the reaction Ni(CH2CHCH2)(Cp)* → Ni(Cp)* + CH2CHCH2* on Al/Ni-terminated NiAl(110) precovered with 2.1 CH2CHCH2 per nm² (0.94 nm² cell) was studied in harmonic transition-state theory on optB88-vdW//rev-vdW-DF2 (remark: the same calculation in rev-vdW-DF2 missed its lab check on clean surfaces' barriers; DFT didn't follow the whole path; may be too fast, as any rise to the separated fragments isn't counted), where its log10 of the forward rate constant in s⁻¹ (200 °C) equals 2.9, its log10 of the forward rate constant in s⁻¹ (300 °C) equals 4.7, its log10 of the forward rate constant in s⁻¹ (400 °C) equals 6.0 and its log10 of the reaction probability per collision from the gas (300 °C, if the layer doesn't block it) equals -5.2.
Within RPBE//rev-vdW-DF2, the reaction Si(CH3)2(N(C(CH3)(NCH3))(CH3))* → Me-amd* + Si(CH3)2* on Cu(111) (Me-amd: N,N'-dimethylacetamidinate) (remark: not checked against measurements) is found to have a reaction energy (each species adsorbed separately) of 0.25 eV.